DFT results

When a neutral In vacancy (site 3 of 4) in In4Al4P7As in Pm (32-atom cell) is calculated with LDA, the calculated largest energy gap near the Fermi level is 0.898 eV and the calculated E_LUMO − E_HOMO is 0.000 eV.

When Sn substituting for Bi in SrAgBiSe3 in P21/m (1 in 4) is calculated with PBEsol, the calculated largest energy gap near the Fermi level is 0.786 eV and the calculated E_LUMO − E_HOMO is 0.000 eV.

We ran HSE06 on the (111) La2NiGa6 surface in Fm-3m (10.2 Å film) and found that its WF is 3.82 eV.

When a Te-for-Sb substitution in Cs2AuSb in Cmcm (1 in 8) is calculated with MACE-MPA-0 (machine-learned potential), the substitutional energy is -0.79 eV.

When a freestanding sheet of HfTaSe2Te2 in P2/m (3 layers) is calculated with optB88-vdW, the calculated energy band gap is 0.00 eV.

When a neutral H interstitial defect in Sn5Si2Ge7 in R3m (42-atom cell, from the pure elements) is calculated with LDA (remark: doubtful: it includes the strain energy of another functional's geometry), the E_f is 1.18 eV.

We ran HISS on a Sc-for-Y substitution in YCuSe2 in P21/c (1 in 8) and found that its calculated largest energy gap near the Fermi level is 2.253 eV and its calculated E_LUMO − E_HOMO is 2.253 eV.

We ran PBEsol on the (100) Cu2InAlSe4 surface in I-42m (8.5 Å film) and found that its CBM depth below vacuum is 4.26 eV.

When a neutral O vacancy (site 4 of 6) in CaCO3-IIIb in P-1 (40-atom cell, from the pure elements) is calculated with HSE06 (remark: doubtful: it includes the strain energy of another functional's geometry), the E_f is 4.87 eV.

When Si2Ge in P43212 is calculated with PET-OMAD-S (machine-learned potential), the bulk modulus is 67 GPa.

We ran r2SCAN-L on Nb5Te4 in I4/m and found that its near-Fermi-level density of states (DOS, window half-width ≈ 0.4 eV) is 0.639 states/eV per atom.

We ran MS-PBEl on the (110) Pt5Ag surface in P4/mmm (9.8 Å film) (remark: doubtful: it includes the strain energy of another functional's geometry) and found that its specific surface energy is 1.94 J/m².

We ran PET-OMAD-S (machine-learned potential) on In4AlP5 in I-4m2 (remark: without LO-TO splitting) and found that its ω_max(Γ) is 407 cm^-1.

When a neutral F-site vacancy (site 3 of 3) in a sheet of Sn2HfF8 (33-atom cell) is calculated with HSE06, the vertical distance between the top and bottom atoms is 3.062 angstrom, the avg. 1NN radial relaxation around the defect (+ outward, − inward) is -0.177 angstrom and the maximum host-atom displacement is 0.262 angstrom.

We ran r2SCAN on a Si-for-Al substitution in BaZn3Al4 in P4/mmm (1 in 16) and found that its unit-cell parameter a is 4.383 angstrom, its c-axis length is 8.388 angstrom, its average bond length at the dopant site (9 nearest neighbors) is 2.858 angstrom and its relative change in volume per atom is -0.328 %.

When an As-for-S substitution (next to 4 Bi) in SrBi2S4 in Cmcm (12.5% As) is calculated with PBEsol, the calculated E_LUMO − E_HOMO is 0.000 eV.

We ran r2SCAN+rVV10 on a Li-for-Na substitution in NaVO2F2 in P21 (1 in 4) and found that its substitutional energy is -0.06 eV.

When the (100) UCuBi2 surface in P4/nmm (6.8 Å film) is calculated with PBEsol (remark: not the ground state), the magnetization M is 0.60 μB/atom.

When a Ge-for-P substitution (site 4 of 6) in AlB2P3 in P3m1 (1 in 18) is calculated with HSE06, the substitutional energy is 2.10 eV.

When CaCu2Si in R-3m is calculated with PBEsol, the elastic Debye temperature θD is 371.6 K.

When the (100) CrRh8 surface in I4/mmm (8.0 Å film) is calculated with rev-vdW-DF2, the near-Fermi-level density of states (DOS, window half-width ≈ 0.2 eV) is 1.262 states/eV per atom.

When a Si-for-P substitution (next to 4 Al) in InGaAl2P4 in P2221 (1 in 16) is calculated with HSE06, the calculated largest energy gap near the Fermi level is 1.557 eV, the calculated E_LUMO − E_HOMO is 0.000 eV and the highest spin magnetic moment among all atomic sites is 0.230 Bohr magnetons.

We ran HSE06 on Mn substituting for Ag (site 2 of 4) in Ag4HgGe2S7 in Cc (1 in 8) and found that its calculated largest energy gap near the Fermi level is 0.854 eV, its calculated E_LUMO − E_HOMO is 0.371 eV, its total magnetic moment per cell is 4 Bohr magnetons and its highest spin magnetic moment among all atomic sites is 4.398 Bohr magnetons.

We ran PBEsol on the (010) Ta3Nb2C5 surface in Immm (6.7 Å film) and found that its WF is 3.58 eV.

We ran HISS on the (010) ScInN2 surface in Pmc21 (12.2 Å film) and found that its ionization potential (IP) is 6.05 eV.

When a neutral Cr vacancy in Sc2MoCr in P4mm (32-atom cell, from the pure elements) is calculated with PET-OMat-S (machine-learned potential), the E_f is 1.65 eV.

We ran PBEsol+DMFT on a neutral S antisite on the vanadium site in TaWV2S8 in P-6m2 (36-atom cell) and found that its largest paramagnetic-state d-shell local moment at long times is 0.585 Bohr magnetons and its maximum instantaneous local moment of a d shell is 1.868 Bohr magnetons.

We ran PBEsol on Hf3Mn2Ag in P4/mmm and found that its near-Fermi-level density of states (DOS, window half-width ≈ 0.2 eV) is 0.811 states/eV per atom.

We ran MGGAC on VPd4Ni3Ge4 in P-4m2 and found that its near-Fermi-level density of states (DOS, window half-width ≈ 0.4 eV) is 0.389 states/eV per atom, its spin polarisation in the vicinity of the Fermi level is -17.33 % and its highest spin magnetic moment among all atomic sites is 1.861 Bohr magnetons.

When a (100)-oriented surface of EuC2 (europium dicarbide) in I4/mmm (9.5 Å film) is calculated with MACE-MPA-0 (machine-learned potential), the specific surface energy is 1.18 J/m².

When a thin (100)-oriented layer of Fe10Si (about 10 Å thick, with Ni for the outermost Fe) is calculated with HSE06, the magnetization M is 2.38 μB/atom.

When an Al-for-Ni substitution in Ni2Si3 in P63/mmc (1 in 12) is calculated with vdW-DF2, the near-Fermi-level density of states (DOS, window half-width ≈ 0.4 eV) is 0.280 states/eV per atom.